adsorbed Mo(CO)₅ on tetragonal MoSi₂(112) (Si termination, 2.4 Cl/nm² preadsorbed), periodic surface cell of 1.65 square nanometres / rev-vdW-DF2 / minimum bond length from adsorbed-species molybdenum to surface silicon: 2.64 Å / maximum Mo-C bond length within the adsorbate: 2.08 Å / C–O bond distance in the adsorbate: 1.15 Å